First-principles data

formula; case; method; remark; Cl 2p3/2 XPS chemical shift referenced to the Cl atom bonded to Ge in the free GeCl₄ molecule [eV]
hydroxylated monoclinic HfO₂ (1̄11) facet with 2.3 terminal OH and 2.3 μ-OH groups per nm²; Cl atom (bonded to Ge, and to Hf of the surface) of intact adsorbed GeCl4, adsorbed at an areal density of 0.76/nm²; HSE06 ΔSCF on r2SCAN+rVV10 geometries; "not checked against measurements; at best metastable, as a reacted form is lower"; -2.75